indium phosphide (InP), (111)-plane biaxial strain: +1.5%, cell clamped out of plane / GLLB-SC / computed minimum direct energy gap 1.180 eV [expt.: unstrained InP (sphalerite, F-43m): band gap 1.35 eV (at Γ)]